Computed values

When BeFeSi (space group #107) is calculated with r2SCAN + spin-orbit coupling, the r2SCAN gap with the coupling is 0.61 eV.
When TlSn2Cl6 (space group C2/m) is calculated with r2SCAN+rVV10, the wavelength (dip in reflectance) is 460 nm and the reflectance (dip in reflectance) is 9 %.
We ran r2SCAN on BeS₂Zn (space group #8) and found that its elastic constant (C46) is 12.1 GPa.
We ran r2SCAN on TeTi (space group #187) and found that its electrons per atom (filled shells, Ti 3d) is 3.1, its band centre from the Fermi level (filled shells, Ti 3d) is -1.93 eV, its electrons per atom (filled shells, Te 5s) is 1.7, its band centre from the Fermi level (filled shells, Te 5s) is -12.59 eV, its electrons per atom (filled shells, Te 5p) is 4.4 and its band centre from the Fermi level (filled shells, Te 5p) is -4.35 eV.